{"compound": "monoclinic KO3Ru", "space_group": "P2_1/c", "system": "+0.5% (001) biaxial strain", "method": "HSE06", "magnetic moment per atom [μB/atom]": 0.20}
{"compound": "orthorhombic Ni2Pt4TaV", "space_group": "C222", "method": "PET-OMat-S (machine-learned potential)", "E_f [eV atom⁻¹]": -0.50}